Calculated properties

crystal; symmetry; case; theory; result
NiMgSi; Pnma, orthorhombic; -; r2SCAN meta-GGA; volume per atom 14.1 Å³ per atom
Sr3Fe2PbO9; P-3m1; -; LAK; computed bandgap 0.00 eV
Cu2SnBi; P-3m1; (10-10) surface, 11.0 Å film; DFT (PBEsol); surface formation energy 0.71 J/m²
Au₅Y₃; P6̄2m, hexagonal; (101̄0)-oriented surface, 6.3 Å film; r²SCAN+SOC; N(E) within ~0.2 eV of EF 0.646 states/eV per atom